Relaxed structures from a DFT study of C substituting for Si at the coincidence interface of Si-terminated CoSi2(111) with bcc Ta(110)

They can include metastable forms and reference structures, such as a clean host or a free molecule. Learned potentials proposed many of the starting structures, and made any amorphous part.

A periodic cell (CCo40Si79Ta64), relaxed in r2SCAN with the first 46 atoms held:
184
Lattice="-7.5171 6.51 0 -11.2757 -6.51 0 -0.9638 0.3663 21.6601" pbc="T T T"
Co -14.222 -3.535 0.444
Co -8.584 -0.28 0.444
Si -12.315 -4.67 0.644
Si -6.677 -1.415 0.644
Si -8.768 -4.629 0.677
Si -3.13 -1.374 0.677
Si -12.531 1.862 0.696
Si -6.893 5.117 0.696
Si -10.67 -1.389 0.8
Si -14.338 -1.29 0.833
Si -5.032 1.866 0.8
Si -8.7 1.965 0.833
Ta -9.664 -2.753 18.799
Ta -4.026 0.502 18.799
Ta -12.078 1.443 18.819
Ta -6.44 4.698 18.819
Ta -12.563 -4.245 18.931
Ta -6.924 -0.99 18.931
Ta -17.401 0.978 18.903
Ta -14.606 2.638 18.903
Ta -11.763 4.233 18.903
Ta -8.968 5.893 18.903
Ta -15.198 -3.142 18.991
Ta -12.2 -1.425 18.959
Ta -14.822 -0.315 18.952
Ta -9.559 0.113 18.991
Ta -6.562 1.83 18.959
Ta -9.183 2.94 18.952
Si -11.538 -5.493 20.914
Si -13.61 -2.161 20.919
Si -5.9 -2.238 20.914
Si -7.972 1.094 20.919
Si -15.421 1.192 20.938
Si -9.783 4.447 20.938
Si -9.727 -1.806 21.067
Si -11.273 0.977 21.098
Si -4.089 1.449 21.067
Si -5.635 4.232 21.098
Co -11.519 -3.186 21.329
Co -5.881 0.069 21.329
Co -7.893 -3.146 21.434
Co -13.409 0.112 21.387
Co -2.255 0.109 21.434
Co -7.771 3.367 21.387
Co -17.198 -0.037 21.517
Co -11.56 3.218 21.517
Si -10.675 -3.491 2.187
Si -6.962 -3.493 2.176
Si -16.335 -0.256 2.226
Si -12.585 -0.229 2.235
Si -5.037 -0.235 2.182
Si -1.316 -0.24 2.172
Si -10.702 2.987 2.229
Si -6.948 3.035 2.24
Si -14.598 -3.437 2.571
Si -8.96 -0.173 2.571
Co -12.616 -4.521 2.871
Co -6.984 -1.251 2.868
Co -3.199 -1.33 2.945
Co -8.84 -4.579 2.966
Co -12.63 1.929 2.974
Co -6.978 5.204 2.978
Co -14.475 -1.263 3.121
Co -10.789 -1.348 3.066
Co -5.16 1.904 3.073
Co -8.834 1.993 3.129
Si -5.104 -2.406 3.71
Si -3.196 0.831 3.747
Si -10.742 -5.653 3.758
Si -8.833 -2.413 3.766
Si -8.839 4.149 3.837
Si -12.625 -2.388 3.886
Si -14.493 0.881 3.859
Si -10.78 0.897 3.867
Si -6.992 0.876 3.928
Si -5.139 4.148 3.868
Si -12.626 -4.565 5.222
Si -6.976 -1.304 5.215
Si -8.84 -4.59 5.28
Si -10.766 -1.262 5.35
Si -3.191 -1.343 5.255
Si -12.67 1.902 5.318
Si -7.006 5.196 5.315
Si -14.519 -1.299 5.409
Si -8.866 1.96 5.424
Si -5.141 1.981 5.36
Co -5.14 -2.443 5.996
Co -3.186 0.899 6.018
Co -10.788 -5.664 6.091
Co -8.799 -2.329 6.053
Co -12.622 -2.432 6.212
Co -14.552 0.85 6.217
Co -10.776 0.885 6.178
Co -8.868 4.133 6.167
Co -5.136 4.132 6.176
Co -6.985 0.827 6.298
Si -10.638 -3.466 6.528
Si -5.009 -0.267 6.527
Si -14.557 -3.473 6.915
Si -7.029 -3.489 6.897
Si -1.409 -0.219 6.917
Si -10.785 3.078 6.913
Si -16.473 -0.217 6.986
Si -12.657 -0.211 6.958
Si -8.936 -0.203 6.965
Si -7.018 3.083 6.992
Si -5.289 -2.421 8.284
Si -8.929 -2.336 8.329
Si -3.313 0.921 8.277
Si -10.95 -5.812 8.431
Si -12.874 -2.316 8.439
Si -14.663 0.885 8.495
Si -10.849 0.926 8.451
Si -7.312 1.035 8.515
Si -8.94 4.238 8.455
Si -5.187 4.16 8.465
Co -5.445 -0.15 8.632
Co -10.964 -3.489 8.654
Co -10.911 3.205 9.267
Co -14.627 -3.458 9.387
Co -7.174 -3.486 9.395
Co -16.639 -0.246 9.447
Co -12.677 -0.23 9.354
Co -1.629 -0.201 9.37
Co -6.99 3.167 9.415
Co -9.067 -0.128 9.473
Si -9.28 -4.439 9.671
Si -10.838 -1.591 9.721
Si -3.735 -1.057 9.657
Si -5.176 1.724 9.664
Si -12.57 -4.444 9.843
Si -6.974 -1.186 9.842
Si -12.673 1.954 9.833
Si -14.654 -1.177 9.874
Si -9.011 2.217 9.877
C -6.279 4.706 10.573
Ta -18.781 0.131 11.52
Ta -10.96 -3.512 11.779
Ta -13.559 -2.384 11.821
Ta -8.337 -1.905 11.828
Ta -5.367 -0.174 11.769
Ta -7.989 0.918 11.839
Ta -2.71 1.322 11.784
Ta -13.227 3.495 11.808
Ta -7.815 3.833 11.829
Ta -13.424 0.522 11.89
Ta -15.927 1.773 11.944
Ta -10.673 2.182 11.861
Ta -5.251 2.742 11.882
Ta -10.334 4.992 11.89
Ta -16.164 -1.047 11.999
Ta -10.864 -0.609 11.98
Ta -12.487 -4.331 14.146
Ta -17.444 0.942 14.147
Ta -8.947 5.878 14.149
Ta -15.054 -3.105 14.235
Ta -9.67 -2.699 14.207
Ta -12.258 -1.494 14.237
Ta -6.844 -1.043 14.182
Ta -9.419 0.17 14.246
Ta -4.034 0.574 14.18
Ta -12.019 1.377 14.24
Ta -6.633 1.796 14.209
Ta -14.59 2.624 14.231
Ta -9.216 3.015 14.227
Ta -11.787 4.237 14.189
Ta -14.815 -0.247 14.298
Ta -6.389 4.619 14.265
Ta -11.106 -3.515 16.51
Ta -8.253 -1.867 16.54
Ta -5.466 -0.244 16.516
Ta -18.835 0.162 16.505
Ta -2.619 1.383 16.515
Ta -16.025 1.796 16.526
Ta -13.192 3.436 16.525
Ta -7.817 3.808 16.543
Ta -10.377 5.058 16.52
Ta -13.675 -2.286 16.59
Ta -16.247 -1.054 16.57
Ta -10.849 -0.664 16.561
Ta -13.44 0.561 16.558
Ta -8.036 0.977 16.576
Ta -10.613 2.207 16.556
Ta -5.217 2.599 16.558

A periodic cell (CCo40Si79Ta64), relaxed in r2SCAN with the first 46 atoms held:
184
Lattice="-7.5171 6.51 0 -11.2757 -6.51 0 -0.9638 0.3663 21.6601" pbc="T T T"
Co -14.222 -3.535 0.444
Co -8.584 -0.28 0.444
Si -12.315 -4.67 0.644
Si -6.677 -1.415 0.644
Si -8.768 -4.629 0.677
Si -3.13 -1.374 0.677
Si -12.531 1.862 0.696
Si -6.893 5.117 0.696
Si -10.67 -1.389 0.8
Si -14.338 -1.29 0.833
Si -5.032 1.866 0.8
Si -8.7 1.965 0.833
Ta -9.664 -2.753 18.799
Ta -4.026 0.502 18.799
Ta -12.078 1.443 18.819
Ta -6.44 4.698 18.819
Ta -12.563 -4.245 18.931
Ta -6.924 -0.99 18.931
Ta -17.401 0.978 18.903
Ta -14.606 2.638 18.903
Ta -11.763 4.233 18.903
Ta -8.968 5.893 18.903
Ta -15.198 -3.142 18.991
Ta -12.2 -1.425 18.959
Ta -14.822 -0.315 18.952
Ta -9.559 0.113 18.991
Ta -6.562 1.83 18.959
Ta -9.183 2.94 18.952
Si -11.538 -5.493 20.914
Si -13.61 -2.161 20.919
Si -5.9 -2.238 20.914
Si -7.972 1.094 20.919
Si -15.421 1.192 20.938
Si -9.783 4.447 20.938
Si -9.727 -1.806 21.067
Si -11.273 0.977 21.098
Si -4.089 1.449 21.067
Si -5.635 4.232 21.098
Co -11.519 -3.186 21.329
Co -5.881 0.069 21.329
Co -7.893 -3.146 21.434
Co -13.409 0.112 21.387
Co -2.255 0.109 21.434
Co -7.771 3.367 21.387
Co -17.198 -0.037 21.517
Co -11.56 3.218 21.517
Si -10.663 -3.486 2.184
Si -6.941 -3.487 2.175
Si -16.317 -0.255 2.223
Si -12.569 -0.227 2.231
Si -5.019 -0.239 2.178
Si -1.301 -0.238 2.167
Si -10.669 2.985 2.232
Si -6.929 3.025 2.229
Si -14.586 -3.438 2.571
Si -8.941 -0.184 2.573
Co -12.607 -4.513 2.867
Co -6.96 -1.25 2.885
Co -3.175 -1.328 2.944
Co -8.821 -4.571 2.95
Co -12.597 1.937 2.959
Co -6.959 5.195 2.956
Co -14.454 -1.262 3.116
Co -10.776 -1.347 3.074
Co -5.145 1.896 3.079
Co -8.798 1.976 3.146
Si -10.721 -5.653 3.711
Si -5.08 -2.403 3.71
Si -8.818 -2.411 3.768
Si -3.171 0.833 3.754
Si -14.462 0.897 3.826
Si -8.815 4.142 3.815
Si -12.606 -2.383 3.903
Si -10.756 0.894 3.866
Si -5.118 4.153 3.85
Si -6.96 0.867 3.97
Si -12.59 -4.558 5.213
Si -6.961 -1.29 5.241
Si -3.147 -1.35 5.242
Si -8.803 -4.573 5.261
Si -12.617 1.931 5.291
Si -5.075 1.979 5.347
Si -6.976 5.194 5.276
Si -14.472 -1.281 5.4
Si -10.734 -1.257 5.368
Si -8.815 1.933 5.449
Co -10.745 -5.678 6.003
Co -5.106 -2.422 5.996
Co -3.136 0.9 6.043
Co -8.787 -2.321 6.057
Co -8.83 4.113 6.145
Co -12.592 -2.428 6.247
Co -14.479 0.889 6.162
Co -10.742 0.896 6.176
Co -5.097 4.142 6.154
Co -6.904 0.831 6.446
Si -10.615 -3.5 6.542
Si -4.939 -0.282 6.52
Si -14.529 -3.458 6.911
Si -7.006 -3.457 6.884
Si -16.398 -0.173 6.883
Si -12.623 -0.196 6.948
Si -1.352 -0.232 6.872
Si -10.771 3.087 6.899
Si -6.964 3.088 6.918
Si -8.894 -0.179 7.036
C -6.654 1.472 8.188
Si -10.893 -5.695 8.295
Si -5.28 -2.352 8.286
Si -8.938 -2.292 8.335
Si -3.255 0.957 8.296
Si -14.578 0.967 8.428
Si -10.813 0.955 8.437
Si -8.93 4.175 8.4
Si -5.146 4.219 8.426
Si -12.904 -2.279 8.465
Co -5.569 -0.034 8.572
Co -11.017 -3.456 8.663
Co -7 2.996 9.238
Co -12.644 -0.176 9.345
Co -16.51 -0.054 9.257
Co -10.886 3.284 9.278
Co -14.663 -3.413 9.429
Co -7.143 -3.414 9.385
Co -1.552 -0.242 9.383
Co -9.164 -0.209 9.522
Si -9.274 -4.317 9.669
Si -3.8 -0.971 9.669
Si -5.168 1.721 9.719
Si -10.875 -1.597 9.751
Si -7.033 -1.108 9.846
Si -12.657 2.003 9.826
Si -9.006 2.103 9.79
Si -7.005 5.194 9.817
Si -12.584 -4.458 9.854
Si -14.64 -1.089 9.863
Ta -11.006 -3.483 11.802
Ta -13.636 -2.35 11.847
Ta -8.373 -1.935 11.824
Ta -5.403 -0.18 11.781
Ta -18.9 0.206 11.802
Ta -8.02 0.902 11.801
Ta -2.728 1.341 11.809
Ta -10.675 2.185 11.835
Ta -13.256 3.497 11.807
Ta -7.865 3.779 11.824
Ta -16.307 -1.066 11.871
Ta -13.459 0.536 11.874
Ta -15.989 1.715 11.948
Ta -10.389 4.986 11.906
Ta -10.901 -0.596 11.999
Ta -5.28 2.683 11.963
Ta -12.517 -4.321 14.187
Ta -15.089 -3.093 14.243
Ta -9.695 -2.694 14.214
Ta -12.293 -1.479 14.239
Ta -6.873 -1.057 14.187
Ta -14.872 -0.257 14.246
Ta -9.442 0.162 14.248
Ta -4.064 0.572 14.199
Ta -17.462 0.957 14.207
Ta -12.045 1.375 14.231
Ta -6.668 1.778 14.218
Ta -14.617 2.616 14.222
Ta -9.242 3.004 14.216
Ta -11.818 4.228 14.194
Ta -6.426 4.62 14.222
Ta -8.992 5.865 14.201
Ta -11.122 -3.509 16.524
Ta -8.267 -1.868 16.539
Ta -5.482 -0.245 16.522
Ta -18.85 0.164 16.522
Ta -13.461 0.555 16.546
Ta -2.636 1.388 16.534
Ta -16.03 1.795 16.533
Ta -13.203 3.425 16.524
Ta -7.827 3.807 16.538
Ta -10.393 5.053 16.525
Ta -13.692 -2.284 16.584
Ta -16.265 -1.054 16.555
Ta -10.869 -0.656 16.565
Ta -8.052 0.972 16.579
Ta -10.622 2.204 16.554
Ta -5.235 2.602 16.558

A periodic cell (CCo40Si79Ta64), relaxed in r2SCAN with the first 46 atoms held:
184
Lattice="-7.5171 6.51 0 -11.2757 -6.51 0 -0.9638 0.3663 21.6601" pbc="T T T"
Co -14.222 -3.535 0.444
Co -8.584 -0.28 0.444
Si -12.315 -4.67 0.644
Si -6.677 -1.415 0.644
Si -8.768 -4.629 0.677
Si -3.13 -1.374 0.677
Si -12.531 1.862 0.696
Si -6.893 5.117 0.696
Si -10.67 -1.389 0.8
Si -14.338 -1.29 0.833
Si -5.032 1.866 0.8
Si -8.7 1.965 0.833
Ta -9.664 -2.753 18.799
Ta -4.026 0.502 18.799
Ta -12.078 1.443 18.819
Ta -6.44 4.698 18.819
Ta -12.563 -4.245 18.931
Ta -6.924 -0.99 18.931
Ta -17.401 0.978 18.903
Ta -14.606 2.638 18.903
Ta -11.763 4.233 18.903
Ta -8.968 5.893 18.903
Ta -15.198 -3.142 18.991
Ta -12.2 -1.425 18.959
Ta -14.822 -0.315 18.952
Ta -9.559 0.113 18.991
Ta -6.562 1.83 18.959
Ta -9.183 2.94 18.952
Si -11.538 -5.493 20.914
Si -13.61 -2.161 20.919
Si -5.9 -2.238 20.914
Si -7.972 1.094 20.919
Si -15.421 1.192 20.938
Si -9.783 4.447 20.938
Si -9.727 -1.806 21.067
Si -11.273 0.977 21.098
Si -4.089 1.449 21.067
Si -5.635 4.232 21.098
Co -11.519 -3.186 21.329
Co -5.881 0.069 21.329
Co -7.893 -3.146 21.434
Co -13.409 0.112 21.387
Co -2.255 0.109 21.434
Co -7.771 3.367 21.387
Co -17.198 -0.037 21.517
Co -11.56 3.218 21.517
Si -10.673 -3.499 2.19
Si -6.943 -3.498 2.171
Si -16.316 -0.27 2.224
Si -12.57 -0.224 2.235
Si -5.025 -0.238 2.188
Si -1.305 -0.247 2.179
Si -10.684 2.999 2.23
Si -6.926 3.02 2.237
Si -14.568 -3.443 2.577
Si -8.944 -0.189 2.572
Co -8.825 -4.592 2.941
Co -12.609 -4.537 2.897
Co -6.969 -1.269 2.86
Co -3.186 -1.321 2.968
Co -12.599 1.946 2.97
Co -6.957 5.184 2.959
Co -10.786 -1.358 3.069
Co -14.446 -1.27 3.12
Co -5.122 1.899 3.07
Co -8.818 1.987 3.108
Si -10.722 -5.669 3.72
Si -8.817 -2.428 3.743
Si -5.089 -2.391 3.745
Si -3.197 0.824 3.824
Si -14.459 0.889 3.822
Si -8.83 4.147 3.826
Si -12.608 -2.405 3.921
Si -10.758 0.888 3.856
Si -6.957 0.856 3.883
Si -5.113 4.131 3.857
Si -8.809 -4.607 5.249
Si -6.942 -1.298 5.218
Si -12.622 -4.597 5.26
Si -3.203 -1.323 5.305
Si -12.61 1.944 5.304
Si -6.965 5.164 5.287
Si -14.465 -1.313 5.413
Si -10.751 -1.289 5.355
Si -8.822 1.942 5.394
Si -5.087 1.935 5.367
Co -10.748 -5.7 6.008
Co -8.787 -2.366 6.007
Co -5.126 -2.401 6.053
Co -14.472 0.869 6.147
Co -8.827 4.116 6.144
Co -6.932 0.808 6.189
Co -10.737 0.874 6.163
Co -3.191 0.865 6.152
Co -5.089 4.119 6.157
Co -12.599 -2.46 6.272
Si -10.616 -3.525 6.541
Si -7.012 -3.481 6.866
Si -5.016 -0.272 6.942
Si -16.388 -0.192 6.884
Si -12.613 -0.211 6.938
Si -8.872 -0.223 6.882
Si -1.333 -0.245 6.892
Si -6.957 3.022 6.925
Si -10.738 3.06 6.864
Si -14.542 -3.499 6.98
Si -10.859 -5.693 8.302
Si -5.214 -2.482 8.281
Si -8.892 -2.336 8.267
Si -14.539 0.946 8.414
Si -10.745 0.937 8.437
Si -7.083 0.872 8.369
Si -3.126 0.865 8.425
Si -8.812 4.154 8.403
Si -5.118 4.172 8.411
Si -12.895 -2.295 8.498
Co -10.991 -3.422 8.667
Co -16.474 -0.052 9.246
Co -10.772 3.288 9.235
Co -7.114 -3.429 9.332
Co -12.598 -0.168 9.321
Co -8.865 -0.185 9.327
Co -6.832 2.893 9.348
Co -4.422 -0.747 9.447
Co -1.411 -0.297 9.41
Co -14.68 -3.445 9.455
Si -9.248 -4.308 9.661
Si -10.739 -1.499 9.666
Si -12.539 -4.475 9.837
Si -14.605 -1.093 9.85
Si -5.065 1.394 9.82
Si -12.611 2.031 9.829
Si -8.949 2.102 9.799
Si -6.909 5.142 9.827
Si -6.763 -1.162 9.872
C -11.806 4.179 10.682
Ta -10.977 -3.431 11.749
Ta -13.614 -2.353 11.837
Ta -8.345 -1.898 11.768
Ta -18.832 0.245 11.77
Ta -7.964 0.915 11.816
Ta -2.747 1.36 11.755
Ta -10.675 2.316 11.827
Ta -7.847 3.795 11.822
Ta -10.324 5.092 11.818
Ta -16.26 -1.088 11.855
Ta -10.837 -0.521 11.925
Ta -5.38 -0.282 11.933
Ta -13.425 0.536 11.854
Ta -15.992 1.707 11.941
Ta -5.29 2.668 11.95
Ta -13.342 3.41 11.938
Ta -12.494 -4.297 14.16
Ta -15.076 -3.09 14.233
Ta -9.688 -2.674 14.19
Ta -12.27 -1.458 14.211
Ta -6.895 -1.059 14.233
Ta -14.86 -0.258 14.238
Ta -9.436 0.189 14.223
Ta -4.035 0.591 14.216
Ta -17.457 0.967 14.191
Ta -12.031 1.39 14.233
Ta -6.65 1.788 14.226
Ta -9.22 3.031 14.205
Ta -6.409 4.629 14.203
Ta -8.966 5.888 14.182
Ta -14.629 2.6 14.266
Ta -11.787 4.259 14.277
Ta -11.12 -3.49 16.512
Ta -8.273 -1.868 16.544
Ta -10.863 -0.641 16.546
Ta -5.474 -0.245 16.536
Ta -18.836 0.174 16.511
Ta -13.458 0.555 16.547
Ta -2.621 1.401 16.53
Ta -16.04 1.787 16.535
Ta -10.619 2.221 16.548
Ta -7.813 3.816 16.528
Ta -10.371 5.068 16.538
Ta -13.682 -2.277 16.578
Ta -16.256 -1.06 16.552
Ta -8.048 0.977 16.577
Ta -5.228 2.606 16.564
Ta -13.207 3.425 16.55

A slab (CCo40Si79Ta64), relaxed in r2SCAN with the first 46 atoms held:
184
Lattice="-7.5171 6.51 0 -11.2757 -6.51 0 0 0 32.52" pbc="T T F"
Ta -9.664 -2.753 13.342
Ta -4.026 0.502 13.342
Ta -9.884 -5.532 13.446
Ta -7.089 -3.872 13.446
Ta -4.246 -2.277 13.446
Ta -1.451 -0.617 13.446
Ta -12.078 1.443 13.362
Ta -6.44 4.698 13.362
Ta -12.563 -4.245 13.474
Ta -12.2 -1.425 13.501
Ta -6.924 -0.99 13.474
Ta -14.822 -0.315 13.495
Ta -9.559 0.113 13.534
Ta -6.562 1.83 13.501
Ta -9.183 2.94 13.495
Ta -3.922 3.368 13.534
Si -11.538 -5.493 15.456
Si -13.61 -2.161 15.462
Si -5.9 -2.238 15.456
Si -7.972 1.094 15.462
Si -15.421 1.192 15.481
Si -9.783 4.447 15.481
Si -9.727 -1.806 15.61
Si -11.273 0.977 15.641
Si -4.089 1.449 15.61
Si -5.635 4.232 15.641
Co -11.519 -3.186 15.871
Co -13.409 0.112 15.93
Co -5.881 0.069 15.871
Co -7.771 3.367 15.93
Co -7.893 -3.146 15.977
Co -2.255 0.109 15.977
Co -17.198 -0.037 16.06
Co -11.56 3.218 16.06
Co -9.548 0.086 16.647
Co -3.91 3.341 16.647
Si -13.279 -4.304 16.847
Si -7.641 -1.049 16.847
Si -9.732 -4.263 16.88
Si -4.094 -1.008 16.88
Si -13.495 2.228 16.899
Si -7.856 5.483 16.899
Si -11.634 -1.023 17.003
Si -15.302 -0.924 17.036
Si -5.996 2.232 17.003
Si -9.663 2.331 17.036
C -1.459 -0.645 6.176
Ta -10.964 -6.139 6.393
Ta -3.228 -1.663 6.393
Ta -8.414 -4.669 6.491
Ta -11.07 -3.386 6.488
Ta -5.78 -3.133 6.493
Ta -13.661 -2.282 6.489
Ta -8.29 -1.804 6.51
Ta -16.144 -1.104 6.468
Ta -10.855 -0.644 6.522
Ta -5.562 -0.176 6.469
Ta -13.416 0.516 6.512
Ta -8.05 0.994 6.488
Ta -2.553 1.258 6.486
Ta -10.643 2.098 6.488
Ta -5.219 2.614 6.464
Ta -7.88 3.96 6.487
Ta -1.459 -0.646 8.625
Ta -12.472 -4.316 8.732
Ta -15.076 -3.117 8.735
Ta -4.067 0.559 8.713
Ta -6.637 1.826 8.733
Ta -9.245 3.023 8.735
Ta -6.371 4.661 8.715
Ta -9.845 -5.498 8.807
Ta -7.096 -3.9 8.796
Ta -9.678 -2.651 8.794
Ta -4.348 -2.305 8.806
Ta -12.27 -1.476 8.804
Ta -6.887 -1.023 8.788
Ta -14.829 -0.271 8.794
Ta -9.446 0.187 8.806
Ta -12.036 1.359 8.798
Ta -11.326 -6.352 11.062
Ta -8.503 -4.715 11.1
Ta -11.123 -3.504 11.088
Ta -5.684 -3.079 11.101
Ta -13.696 -2.297 11.136
Ta -8.266 -1.847 11.106
Ta -2.859 -1.448 11.06
Ta -16.256 -1.056 11.1
Ta -10.863 -0.648 11.125
Ta -5.47 -0.232 11.08
Ta -13.448 0.543 11.104
Ta -8.035 1.001 11.138
Ta -2.623 1.367 11.059
Ta -10.604 2.214 11.106
Ta -5.225 2.609 11.087
Ta -7.817 3.834 11.056
Si -11.634 -3.127 18.399
Si -7.906 -3.132 18.383
Si -17.287 0.113 18.429
Si -13.526 0.141 18.443
Si -5.993 0.128 18.391
Si -2.265 0.123 18.376
Si -11.647 3.366 18.427
Si -7.887 3.397 18.441
Si -9.877 0.182 18.776
Si -4.239 3.437 18.775
Co -13.562 -4.179 19.088
Co -9.793 -4.214 19.148
Co -4.151 -0.959 19.135
Co -7.923 -0.92 19.089
Co -13.558 2.313 19.167
Co -7.919 5.569 19.168
Co -11.72 -0.984 19.261
Co -15.415 -0.889 19.299
Co -6.083 2.269 19.259
Co -9.773 2.364 19.303
Si -6.042 -2.025 19.939
Si -11.683 -5.281 19.953
Si -9.785 -2.066 19.981
Si -13.558 -2.041 20.048
Si -11.713 1.248 20.032
Si -4.146 1.186 19.976
Si -15.435 1.271 19.996
Si -9.795 4.528 19.987
Si -6.073 4.503 20.033
Si -7.917 1.214 20.06
Si -13.555 -4.197 21.479
Si -9.807 -4.203 21.492
Si -7.918 -0.947 21.479
Si -4.161 -0.945 21.467
Si -13.566 2.314 21.512
Si -7.919 5.569 21.513
Si -15.444 -0.935 21.591
Si -11.694 -0.95 21.571
Si -9.795 2.306 21.595
Si -6.053 2.302 21.561
Co -6.046 -2.019 22.228
Co -11.697 -5.281 22.256
Co -13.574 -2.05 22.321
Co -9.786 -2.032 22.265
Co -15.447 1.249 22.292
Co -11.691 1.234 22.316
Co -7.916 1.202 22.341
Co -4.15 1.222 22.256
Co -9.801 4.494 22.275
Co -6.051 4.47 22.317
Si -11.675 -3.117 23.061
Si -7.915 -3.098 23.068
Si -13.57 0.142 23.071
Si -9.809 0.132 23.083
Si -6.018 0.133 23.064
Si -2.291 0.142 23.057
Si -17.337 0.15 23.055
Si -11.691 3.417 23.057
Si -7.935 3.391 23.081
Si -4.168 3.374 23.098
Si -6.051 -2.026 24.529
Si -11.715 -5.305 24.581
Si -13.561 -2.039 24.61
Si -9.798 -2.027 24.575
Si -15.437 1.226 24.597
Si -7.889 1.19 24.635
Si -4.164 1.228 24.556
Si -11.688 1.271 24.616
Si -9.803 4.483 24.57
Si -6.046 4.485 24.615
Co -11.665 -3.129 25.345
Co -5.995 0.105 25.346
Co -2.325 0.123 25.33
Co -17.324 0.156 25.34
Co -11.697 3.46 25.337
Co -7.905 -3.103 25.36
Co -13.555 0.132 25.355
Co -9.819 0.147 25.362
Co -7.936 3.387 25.362
Co -4.175 3.384 25.393
Si -13.534 -4.186 25.992
Si -9.792 -4.19 26.002
Si -11.68 -0.961 26.002
Si -15.445 -0.935 26.016
Si -7.962 -0.938 25.999
Si -13.567 2.281 25.983
Si -9.817 2.295 25.974
Si -6.066 2.315 25.994
Si -7.906 5.577 25.972
